First-principles data

RbGeTe₂ [No. 140]; PET-OMat-S (machine-learned potential); V/N 36.5 Å^3/atom